1. monoclinic ordered Sc0.25Ga0.25Al0.5N (Cm), at 2.5 GPa: GGA-PBE longest Al–neighbour distance in the first coordination sphere 1.969 Å, (V − V_0)/V_0 -1.434 %
2. NiCu2Zn (P4/mmm): GGA-PBEsol enthalpy of formation -0.13 eV per atom
3. orthorhombic TiMgGeO5 (Amm2), +4.5% biaxial strain in the (100) plane: GGA-PBEsol longest Mg–neighbour distance in the first coordination sphere 2.229 Å, perpendicular strain ε_⊥ along the (100) normal -2.793 %
4. rhombohedral ordered Sc0.6In0.2Al0.2N (R3m), +3.6% biaxial strain in the (0001) plane: LDA V/N 11.2 A^3/atom